DFT results

Within r2SCAN+rVV10, a free-standing (201) film of 5 cation layers cut from antipolar orthorhombic (Pbca) HfO2 (indexed on a 10.0 × 5.2 × 5.0 Å cell, bare) (remark: the same calculation in HSE06 missed its lab check; it may have no barrier to the lower form; only metastable; the k-mesh can miss a band edge) is found to have an E_vac − E_VBM(bulk) on the side with the higher vacuum level of 7.15 eV and an ionisation potential from the bulk valence band maximum at the lower-vacuum-level face of 6.81 eV. a substrate-free ZrO2 film with a thickness of 6 cation layers, cut parallel to the (101) plane of the polar Pca21 crystal (polar c axis, F⁻ adsorption on the positive face and F-for-O substitution on the negative face, 1 of each per 37 Å² surface cell) was studied in r2SCAN+rVV10 (remark: not checked against measurements; the k-mesh can miss a band edge), where its surface ionization energy at the positive end of the polarization equals 6.71 eV, its ionization potential (IP) of the negative polar face equals 7.49 eV, its electron affinity (positive polarization face) equals 2.65 eV, its P− surface electron affinity equals 3.42 eV and its computed energy gap (counting any surface states) equals 4.06 eV. a free-standing (111) film of 5 cation layers cut from polar orthorhombic (Pca21) Hf0.5Zr0.5O2 (polar axis c, Hf and Zr in alternate planes, at +3% biaxial strain, with 1 × (OH⁻ added on the positive face and H⁺ added on the negative face) per 48 Å² cell) was studied in r2SCAN+rVV10 (remark: the same calculation in HSE06 missed its lab check; sensitive to the arrangement of H; the k-mesh can miss a band edge), where its IE from the bulk valence band edge (P⁺ face) equals 7.09 eV and its ionisation potential from the bulk valence band maximum at the negatively polarised face equals 6.16 eV. a free-standing (001)-oriented anatase TiO2 film (I41/amd, 6 cation layers thick) (3 adsorbed HF per face in a 2×2 cell (57 Å²)) was studied in r2SCAN+rVV10 (remark: not checked against measurements; sensitive to the arrangement of H; the k-mesh can miss a band edge), where its E_vac − E_VBM averaged over both surfaces equals 7.79 eV, its χ (mean of both faces) equals 5.21 eV and its computed energy gap (counting any surface states) equals 2.58 eV.